| compound | system | functional | remark | log10 of the net rate per site in s⁻¹, ignoring competing reactions (150 °C) | log10 of the net rate per site in s⁻¹, ignoring competing reactions (250 °C) | log10 of the net rate per site in s⁻¹, ignoring competing reactions (350 °C) | log10 of the net rate per site in s⁻¹, ignoring competing reactions (450 °C) |
|---|---|---|---|---|---|---|---|
| methylated a-SiO2 slab modeling SiOCH, bearing 2.8 Si-CH3 groups and 1.4 OH groups per nm² | reaction O-H* + Ta(NMe2)5 → O-Ta(NMe2)4* + HNMe2 (Ta(NMe2)5 = pentakis(dimethylamido)tantalum), in-plane cell area 1.45 nm², pressure of the gas 10 Pa | transition-state theory on optB88-vdW//r²SCAN+rVV10 | r2SCAN+rVV10 missed its lab check on sticking probabilities; one patch of a glass that a learned potential made; the slab may have a lower form | 4.1 | 4.1 | 4.0 | 4.0 |